First-principles data

TASK predicts that ZnSnF6 [R-3] (-1.5% biaxial strain in the (0001) plane) has a calculated minimum vertical band gap of 6.019 eV. HSE12s gives SiGe$_2$ [Pnnm, No. 58] a lowest q = 0 optical phonon frequency ν$_{opt}$ (minus sign if imaginary) of 64.42 cm-1.